An unsupported Ø 0.94 nm nanowire with [111] axial orientation, made of W in Im-3m (periodic cell containing 12 atoms) was studied in r²SCAN, where its proportion of bulk bonds up to 3.3 Å long missing from the unrelaxed as-cut structure equals 29 % and its fraction of undercoordinated atoms in the ideal bulk-cut structure equals 75 %. Within r²SCAN, an unsupported Ø 0.81 nm nanowire with [100] axial orientation, made of NbAs in I41md (Nb5As5 per period, 10 atoms in total) is found to have a proportion of bulk bonds up to 3.16 Å long missing from the unrelaxed as-cut structure of 27 % and a fraction of undercoordinated atoms in the ideal bulk-cut structure of 80 %.